Computed values

substitutional Ga on Ge or Si sites at the Ge/Si(111) interface, 1.95×10¹⁴ atoms/cm² by DFT (r2SCAN) => ΔE vs. main interface site (Si site, Si interior) 0.49 eV, substitutional dopant energy in the sixth silicon atomic layer from the interface, referenced to the primary interface site 0.47 eV, energy change on moving the impurity from the main interface site to a substitutional site in the third atomic layer of Si 0.41 eV, ΔE (substituting for Si in Si atomic layer 2, relative to the main interface site) 0.32 eV, energy difference ΔE for Si-site substitution in the first Si atomic layer, measured from the main interface site 0.22 eV, energy difference ΔE for Ge-site substitution in the first Ge atomic layer, measured from the main interface site 0.06 eV
Al in place of Si at the interface of Sc3Si5(11-20) on Si(001), 1.12×10¹⁴ per cm² by hybrid DFT (HSE06) (remark: a nearly equal site gives another shift; an idealized interface; the same calculation in r2SCAN failed its lab check) => ΔE vs. main interface site (Si site, Si interior) 1.25 eV, energy change on moving the impurity from the main interface site to a substitutional site in the third atomic layer of Si 0.46 eV, energy difference ΔE for Si-site substitution in the first Si atomic layer, measured from the main interface site 0.00 eV, energy to move the dopant from the main interface site to the Si site in the third atomic layer of Sc3Si5 0.11 eV, dopant energy on the Si sublattice deep inside Sc3Si5, relative to the primary interface site -0.17 eV
substitutional Pt on the Co site at the CoSi2(110)/Si(110) interface, 1.59×10¹⁴ atoms/cm² by DFT (r2SCAN) (remark: the contact is strongly strained; an idealized interface; this method failed its lab check) => ΔE vs. main interface site (Si site, Si interior) 2.09 eV, energy difference ΔE for Co-site substitution in the first CoSi2 atomic layer, measured from the main interface site 0.00 eV, solute energy relative to the main interface site (substituted for Co, second atomic layer on the CoSi2 side) 0.44 eV, dopant energy on the Co sublattice deep inside CoSi2, relative to the primary interface site 0.14 eV
Sb-doped HfSi2(010)/Si(001) interface (Sb on Si site), 1.69×10¹⁴ atoms/cm² by DFT (r2SCAN) (remark: the contact is strongly strained; an idealized interface; this method failed its lab check) => ΔE vs. main interface site (Si site, Si interior) 0.69 eV, energy at the substitutional site in the seventh Si atomic layer relative to the main interface site 0.68 eV, energy change on moving the impurity from the main interface site to a substitutional site in the third atomic layer of Si 0.45 eV, ΔE (substituting for Si in Si atomic layer 2, relative to the main interface site) 0.45 eV, energy difference ΔE for Si-site substitution in the first Si atomic layer, measured from the main interface site 0.69 eV, solute energy relative to the main interface site (substituted for Si, second atomic layer on the HfSi2 side) 0.00 eV
Ni_i at the SiO2/Si(001) interface (graded interface model), 1.69×10¹⁴ atoms/cm² by DFT (r2SCAN) (remark: energies inside the insulator are largely the cost of charging the slab; an idealized interface; this method failed its lab check) => E_rel of an interstitial in bulk Si vs. the main interface site 0.18 eV, interstitial site energy at the interface, referenced to the main interface site 0.00 eV, interstitial energy in the SiO2 interior with respect to the main interface site 3.42 eV, dopant energy on the O sublattice deep inside SiO2, relative to the primary interface site 2.19 eV
Sc substituting for Ni at the NiSi0.5Ge0.5(010)/Si0.5Ge0.5(001) interface, 1.62×10¹⁴ atoms/cm² by hybrid DFT (HSE06) (remark: another sort of site lies lower; a lone dopant may differ; an idealized interface; the same calculation in r2SCAN failed its lab check) => solute energy relative to the main interface site (substituted for Ni, second atomic layer on the NiSi0.5Ge0.5 side) 0.00 eV, energy to move the dopant from the main interface site to the Ge site in the third atomic layer of NiSi0.5Ge0.5 0.18 eV, dopant energy on the Ni sublattice deep inside NiSi0.5Ge0.5, relative to the primary interface site 1.55 eV
S_Si substitutional impurity at the NiSi2(001)∥Si(001) interface, 1.69×10¹⁴ atoms/cm² by DFT (r2SCAN) (remark: a lone dopant may differ; an idealized interface; this method failed its lab check) => solute energy relative to the main interface site (substituted for Si, second atomic layer on the NiSi2 side) 0.00 eV, dopant energy on the Si sublattice deep inside NiSi2, relative to the primary interface site 0.64 eV
Se substituting for Si at the Si(001)/SiO2 interface (graded model), 1.69×10¹⁴ atoms/cm² by DFT (r2SCAN) (remark: another sort of site lies lower; energies inside the oxide are probably several eV too high; a lone dopant may differ; an idealized interface; this method failed its lab check) => ΔE vs. main interface site (Si site, Si interior) 0.95 eV, substitutional dopant energy in the sixth silicon atomic layer from the interface, referenced to the primary interface site 1.00 eV, energy change on moving the impurity from the main interface site to a substitutional site in the third atomic layer of Si 0.72 eV, ΔE (substituting for Si in Si atomic layer 2, relative to the main interface site) 0.18 eV, energy difference ΔE for Si-site substitution in the first Si atomic layer, measured from the main interface site 0.00 eV, E(X_O, interface) − E(X, main interface site) -1.06 eV
Cd substituting for Al, Ga or In at the In0.5Al0.5P/In0.5Ga0.5P(001) interface, 1.55×10¹⁴ atoms/cm² by DFT (r2SCAN) => dopant energy on the In sublattice deep inside In0.5Ga0.5P, relative to the primary interface site 0.12 eV, dopant energy on the Ga sublattice deep inside In0.5Ga0.5P, relative to the primary interface site -0.03 eV, energy on the Ga site in the eighth atomic layer of In0.5Ga0.5P relative to the main interface site -0.03 eV, site energy w.r.t. the main interface site (substituting for In, 4th In0.5Ga0.5P atomic layer) 0.14 eV, site energy w.r.t. the main interface site (substituting for Ga, 4th In0.5Ga0.5P atomic layer) 0.00 eV, solute energy relative to the main interface site (substituted for Ga, second atomic layer on the In0.5Ga0.5P side) 0.01 eV
In in place of Ge at the interface of NiGe(101) on Ge(111), 1.79×10¹⁴ per cm² by DFT (r2SCAN) (remark: an idealized interface; this method failed its lab check) => energy to move the dopant from the main interface site to the Ge site in the third atomic layer of NiGe 0.35 eV, dopant energy on the Ge sublattice deep inside NiGe, relative to the primary interface site 0.70 eV
GeO2/Ge(001) heterojunction with H incorporated interstitially at the interface, 1.55×10¹⁴ atoms/cm² by hybrid DFT (HSE06) (remark: a nearly equal site gives another shift; energies inside the insulator are largely the cost of charging the slab; an idealized interface; this method failed its lab check) => E_rel of an interstitial in bulk Ge vs. the main interface site 1.09 eV, interstitial site energy at the interface, referenced to the main interface site 0.00 eV
Sn in place of Al or Ga at the interface of AlN on GaN(0001), 2.85×10¹⁴ per cm² by hybrid DFT (HSE06) => dopant energy on the Ga sublattice deep inside GaN, relative to the primary interface site -0.12 eV, energy to move the dopant from the main interface site to the Ga site in the third atomic layer of GaN 0.00 eV, dopant energy on the Al sublattice deep inside AlN, relative to the primary interface site 0.28 eV